First-principles data

Compound; Symmetry; Method; Bulk modulus [GPa]
In₆PAs₄Sb; P3m1; GGA-PBEsol; 54
HfAg₂Zn; Fm-3m; rVV10; 112